Computed values

clean α-Al2O3(0001) surface, N atom (bonded to 2 C and Si, and to Al of the surface) of intact adsorbed SiH3(NiPr2), coverage 0.73 per nm²
functional: r²SCAN+rVV10
remark: at best metastable, as a reacted form is lower
shortest bond length N-C: 1.53 Å
longest bond length N-C: 1.54 Å
bond length N-Si: 1.82 Å
bond length N-Al (to the surface): 2.04 Å
height above the adsorbate-free surface's top heavy atom: 2.4 Å

a-SiCN:H with 21 at.% H (modeled as Si46N32C26H28), reaction Si-H + H2O → Si-OH + H2 of one molecule with one Si-H bond, at one 1.49 Å bond picked for a low transition state, with the attacked Si bonded to 1 H, 1 N and 2 C, and the leaving H to 1 Si
functional: r²SCAN+rVV10
remark: the glass is a bond-switching model; other bonds change too; this glass's gap and easiest reactions may be those of defects
zero-point correction to the transition-state energy (relative to the free gas and the empty glass): 0.06 eV

α-cristobalite SiO2(101) with 4.9 Q³ silanols/nm², Ta atom (in C10H31N5Ta; bonded to 5 N, and to O of the surface) of reacted Ta(NMe2)5 (turned into C10H31N5Ta (with H from the slab, on O)), coverage 0.61 per nm²
functional: PBEsol ΔSCF on r²SCAN+rVV10 geometries
remark: its lab check passed, but had no case like this; its calibration, in a metal, may not carry over; other products may be lower; less sure for a transition metal in a compound
core-level Ta 4f7/2 binding energy (from the vacuum level of the adsorbate-free surface, calibrated to one measured line): 29.84 eV

hydroxylated monoclinic HfO2(-111), with 2.3 terminal OH and 2.3 bridging OH per nm², band of the O-H stretch of hydrogen-bonded OH bonded to two Hf (one mode per cell) at the reacting site before the step O-H* + SiMe3Cl → O-SiMe3* + HCl, 1.3 nm² cell
functional: rev-vdW-DF2
remark: not checked against measurements
infrared intensity (per cell, field normal to the surface): 38 km/mol

gaseous SiFBr3, name: tribromofluorosilane
functional: ωB97X-D3(BJ)
Si-F distance: 1.583 Å
Si-Br distance (center to ligand): 2.175 Å
Br-Si-Br angle: 111 degrees
Br-Si-F angle: 108 degrees

pristine Pt(111) compared to a-SiO2 with a surface OH density of 4.1 per nm², initial uptake of tricarbonyl(trimethylenemethane)ruthenium after the inhibitor aniline (100 Pa; a full layer wherever it stays), precursor at 10 Pa
functional: transition-state theory on optB88-vdW//r²SCAN+rVV10 (no better than guessing on published processes)
remark: r2SCAN+rVV10 missed its lab check on sticking probabilities; first steps on ideal surfaces, not a film's selectivity; one patch of a glass that a learned potential made; the limits are for a further step that takes 1 s or no time; the reference surface relaxed to a lower form; the slab has a lower form; this approach missed its lab check on selectivity
lower limit of log10 of the uptake rate on Pt(111) over that on SiO2 (250 °C): 4.7
lower limit of log10 of the uptake rate on Pt(111) over that on SiO2 (350 °C): 4.8
upper limit of log10 of the uptake rate on Pt(111) over that on SiO2 (250 °C): 6.9
upper limit of log10 of the uptake rate on Pt(111) over that on SiO2 (350 °C): 8.7

amorphous In-Ga oxide (In:Ga = 1:1), Ga atom (bonded to 4 O at 1.82 to 1.88 Å), defect-free, quenched sample 1
functional: r²SCAN with semicore states
remark: such values missed their lab check; a learned potential made the glass
quadrupole coupling C_Q of ⁷¹Ga: 12.6 MHz

TiO2 (rutile), (001) film strained 25% of the way to the lattice of RuO2, space group P42/mnm, the ideal rutile cell's axes a ≤ b, single domain at 0 K and fixed strain
functional: r²SCAN+rVV10 with PBEsol's Born charges and ε∞
remark: this method missed its lab check; undoped rutile TiO2 comes out much too soft
permittivity between fields of ±1 MV/cm (normal to the film): 277
polarization induced by 1 MV/cm (normal to the film): 24.41 μC/cm²
energy density stored at 1 MV/cm (normal to the film): 10.87 J/cm³

VN [P-6m2], copper diffusing by the vacancy mechanism, on N's site, paired with a vacancy of N
functional: PBEsol on r²SCAN geometries
remark: not checked against measurements
solute-vacancy binding energy (positive if they attract): 0.47 eV

the gas-phase dissociative ionization e⁻ + InMe(NH3) → In(NH3)⁺ + CH3 + 2 e⁻
functional: PBE0-D3(BJ)//ωB97X-D3(BJ)
remark: not checked against measurements
thermochemical threshold energy at 0 K: 7.14 eV

the reaction Ru(acac)3(g) + 9 NH3(g) → Ru(s) + 9 HCN(g) + 6 CO(g) + 39/2 H2(g), acac: acetylacetonate
functional: ωB97M-V with measured sublimation enthalpies
remark: this method missed its lab check
reaction enthalpy at 298 K: 22.15 eV

amorphous Ga2O3 (a-Ga2O3), Ga atom (bonded to 5 O; to 4 O without the defect; 3.56 Å from the defect) at an O vacancy (charge +2; the missing O was bonded to 3 Ga; nearest metals Ga at 1.9 Å, Ga at 2.1 Å, Ga at 2.3 Å, Ga at 3.0 Å and Ga at 3.1 Å)
functional: HSE06 on r²SCAN geometries
remark: such values missed their lab check; a learned potential made the glass; includes a lasting rearrangement of the glass
quadrupole coupling C_Q of ⁷¹Ga: 16.8 MHz

amorphous In-Ga-Zn oxide (In:Ga:Zn = 1:1:2), O atom (bonded to 3 In and 1 Zn at 1.96 to 2.52 Å), defect-free, quenched sample 5
functional: r²SCAN with semicore states
remark: such values missed their lab check; a learned potential made the glass
quadrupole coupling C_Q of ¹⁷O: -1.95 MHz

Si3Ge (P-4m2) with Ga on 2.08% of the Ge sites (2.5×10²⁰ cm⁻³), ordered alloy, periodic array of neutral dopants, at the undoped r2SCAN lattice, no spin-orbit coupling
functional: LAK on r²SCAN geometries
remark: not checked against measurements
energy of the conduction valley at 0.33 of the way from Γ to Z relative to the band edge (undoped host): 0.156 eV
change on doping in the energy of the conduction valley at 0.33 of the way from Γ to Z relative to the band edge: -0.006 eV

dissociative ionization of gas-phase CHFClI by electron impact to give CFClI⁺ + H + 2e⁻
functional: B2GP-PLYP-D3(BJ)//ωB97X-D3(BJ)
remark: this method's mean absolute error is over its lab check's limit
thermochemical threshold energy at 0 K: 11.82 eV

gas-phase dissociation SiMe3(OPh) → SiMe3 + OPh
functional: B2GP-PLYP-D3(BJ)//ωB97X-D3(BJ)
remark: not checked against measurements; spin-contaminated
bond dissociation energy at 0 K: 4.51 eV